Computed values

PET-OMat-S (machine-learned potential) predicts that HfTa$_4$W$_2$C$_7$ (R3m) (+1.5% (0001) biaxial strain) has a strain energy per atom of 8.379 meV/atom and an average in-plane stress (tensile positive) of 7.906 GPa.